Calculated properties

At the PET-MAD-S 1.6+D3(BJ) (machine-learned potential) level, InGaS3 (space group No. 155) shows a formation enthalpy of -0.8 eV per atom. At the MACE-MPA-0+D3(BJ) (machine-learned potential) level, KRbSn2O3 (space group No. 166) shows a formation enthalpy of -1.6 eV per atom.